Simulation summary

## bare tungsten(110), reaction Hf(NMe2)4 → C8H23HfN4* + H* (by C-H scission; Hf(NMe2)4 = tetrakis(dimethylamido)hafnium) at a full inhibitor layer of 1-octanethiol (bound by OctSH → C8H17S* + ½ H2; 6.1 per nm²), less one molecule per cell,, 1.48 nm² supercell, gas pressure 10 Pa
transition-state theory on rev-vdW-DF2//r2SCAN+rVV10 results
remark: not checked against measurements; from a constrained structure, not a true saddle; the final products' energy is unknown; the inhibitors move aside, over an unknown barrier; with estimated vibrations
lg(r_net / s⁻¹) per site, competing pathways excluded, T = 150 °C: -65.5
lg(r_net / s⁻¹) per site, competing pathways excluded, T = 250 °C: -54.3
lg(r_net / s⁻¹) per site, competing pathways excluded, T = 350 °C: -46.6

## amorphous HfO2 film surface with an areal OH density of 6.7/nm², reaction C2H6ClOSi* + H* → C2H7ClOSi at a full inhibitor layer of dichlorodimethylsilane (bound by SiMe2Cl2 + H* → SiC2H6Cl* + HCl; 3.3 per nm²), 1.19 nm² surface unit cell
transition-state theory on r2SCAN+rVV10 results
remark: this method missed its lab check on layers' densities and losses; one patch of a glass that a learned potential made; the loss may only thin the layer; the saddle may be that of another motion
lg(r_net / s⁻¹) per site, competing pathways excluded, T = 150 °C: 1.8
lg(r_net / s⁻¹) per site, competing pathways excluded, T = 250 °C: 5.2
lg(r_net / s⁻¹) per site, competing pathways excluded, T = 350 °C: 7.2
lg(r_net / s⁻¹) per site, competing pathways excluded, T = 450 °C: 8.3

## TiN(111) with a full O overlayer on the next-layer N sites, a third of it H-terminated, carrying O-MoOCl3* from MoOCl4 + O-H* → O-MoOCl3* + HCl, reaction MoOCl3* + H2 → MoHCl3(OH)*, 0.93 nm² supercell, gas pressure 10 Pa
transition-state theory on rev-vdW-DF2//r2SCAN+rVV10 results
remark: not checked against measurements; other bonds change too; the precursor's own reaction is doubtful; the product can fall back, so it assumes a further step that takes 1 s; with estimated vibrations
lg(r_net / s⁻¹) per site, competing pathways excluded, T = 150 °C: -15.8
lg(r_net / s⁻¹) per site, competing pathways excluded, T = 250 °C: -14.9
lg(r_net / s⁻¹) per site, competing pathways excluded, T = 350 °C: -14.4
lg(r_net / s⁻¹) per site, competing pathways excluded, T = 450 °C: -14.0

## amorphous Al2O3 film surface with an areal OH density of 7.2/nm², reaction O-H* + WOCl4 → O-WOCl3* + HCl at a full inhibitor layer of aniline (bound by aniline + OH* → C6H6N* + H2O; 4.5 per nm²), less one molecule per cell,, 1.11 nm² supercell, gas pressure 10 Pa
transition-state theory on optB88-vdW//r2SCAN+rVV10 results
remark: not checked against measurements; from a constrained structure, not a true saddle; one patch of a glass that a learned potential made; the slab has a lower form; the true top may be higher; with estimated vibrations
lg(r_net / s⁻¹) per site, competing pathways excluded, T = 250 °C: -12.3
lg(r_net / s⁻¹) per site, competing pathways excluded, T = 400 °C: -9.7
lg(r_net / s⁻¹) per site, competing pathways excluded, T = 550 °C: -8.0

## bare Cu(111), reaction Co(CO)3(NO) → Co(CO)3* + NO* at a full inhibitor layer of butanethiol (bound by BuSH → C4H9S* + ½ H2; 6.1 per nm²), 1.48 nm² cell, gas at 10 Pa
transition-state theory on r2SCAN+rVV10 results
remark: not checked against measurements; from a constrained structure, not a true saddle; the final products' energy is unknown; the inhibitors move aside, over an unknown barrier; with estimated vibrations
lg(r_net / s⁻¹) per site, competing pathways excluded, T = 150 °C: -33.7
lg(r_net / s⁻¹) per site, competing pathways excluded, T = 250 °C: -27.4
lg(r_net / s⁻¹) per site, competing pathways excluded, T = 350 °C: -23.1

## amorphous SiO2 with 4.1 OH per nm², reaction O-[C3H9Si]* + Cu(dmap)2 → O-Cu(dmap)* + [C3H9Si]dmap (Cu(dmap)2 = bis(1-dimethylamino-2-propoxo)copper) at a full inhibitor layer of (dimethylamino)trimethylsilane (bound by SiMe3(NMe2) + H* → SiC3H9* + C2H7N; 2.8 per nm²), 1.45 nm² cell, gas at 10 Pa
transition-state theory on r2SCAN+rVV10 results
remark: not checked against measurements; an unconfirmed saddle; crowded by its periodic images; one patch of a glass that a learned potential made; the slab has a lower form; with estimated vibrations
lg(r_net / s⁻¹) per site, competing pathways excluded, T = 150 °C: -26.8
lg(r_net / s⁻¹) per site, competing pathways excluded, T = 250 °C: -22.7
lg(r_net / s⁻¹) per site, competing pathways excluded, T = 350 °C: -19.9

## Ru(0001) with O adatoms occupying 25% of the hcp hollow sites in a (2×2) array, reaction [C6H6N]H* + Ru(EtCp)2 → [C6H6N]Ru(EtCp)* + EtCpH (Ru(EtCp)2 = bis(ethylcyclopentadienyl)ruthenium) at a full inhibitor layer of aniline (bound by aniline → C6H6N* + ½ H2; 4.0 per nm²), 1.76 nm² supercell, gas pressure 10 Pa
transition-state theory on rev-vdW-DF2//r2SCAN+rVV10 results
remark: not checked against measurements; from a constrained structure, not a true saddle; the final products' energy is unknown; with estimated vibrations
lg(r_net / s⁻¹) per site, competing pathways excluded, T = 150 °C: -56.3
lg(r_net / s⁻¹) per site, competing pathways excluded, T = 250 °C: -45.6
lg(r_net / s⁻¹) per site, competing pathways excluded, T = 350 °C: -38.3

## bare molybdenum(110), reaction C8H20NSi* → CH2* + C7H18NSi* at a full inhibitor layer of butyl(dimethylamino)dimethylsilane (bound by SiMe2(nBu)(NMe2) → SiC8H20N* + ½ H2; 2.0 per nm²), 1.54 nm² surface unit cell
transition-state theory on rev-vdW-DF2//r2SCAN+rVV10 results
remark: r2SCAN+rVV10 missed its lab check on layers' densities and losses; an unconfirmed saddle; faster ways of decomposing weren't searched; the product can fall back, so it assumes a further step that takes 1 s; the products may lie far above their lowest places; with estimated vibrations
lg(r_net / s⁻¹) per site, competing pathways excluded, T = 150 °C: 2.7
lg(r_net / s⁻¹) per site, competing pathways excluded, T = 250 °C: 2.1
lg(r_net / s⁻¹) per site, competing pathways excluded, T = 350 °C: 1.8
lg(r_net / s⁻¹) per site, competing pathways excluded, T = 450 °C: 1.6

## non-crystalline Si3N4 with 4.3 surface NH2 and 4.3 surface NH per square nanometer, reaction [C7H5O2]* + MoO2Cl2 → Cl* + [C7H5O2]MoO2Cl at a full inhibitor layer of benzoic acid (bound by PhCOOH + NH2* → C7H5O2* + NH3; 4.3 per nm²), less one molecule per cell,, 1.16 nm² supercell, gas pressure 10 Pa
transition-state theory on HSE06-D3(BJ)//r2SCAN+rVV10 results
remark: not checked against measurements; an unconfirmed saddle; its edge-sharing tetrahedra may be unusually reactive; one patch of a glass that a learned potential made; the slab has a lower form; with estimated vibrations
lg(r_net / s⁻¹) per site, competing pathways excluded, T = 250 °C: -12.6
lg(r_net / s⁻¹) per site, competing pathways excluded, T = 400 °C: -9.9
lg(r_net / s⁻¹) per site, competing pathways excluded, T = 550 °C: -8.2